Computed values

At the HSE06 on r2SCAN geometries level, an H atom (of a hydroxyl; nearest O at 0.967 and 2.50 Å; its O has Zn at 2.05 Å (which has 4 O), In at 2.12 Å (5 O)) at interstitial H (charge +1; as a hydroxyl; nearest metals In at 2.5 Å, Zn at 2.6 Å, Zn at 2.8 Å, Ga at 2.9 Å and Zn at 3.2 Å) in a-InGaZnO4 at a low density of 5.53 g/cm³ (remark: such values missed their lab check, which had only other elements; a learned potential made the glass) shows a quadrupolar coupling C_Q(²H) of 0.305 MHz and a η_Q of 0.04.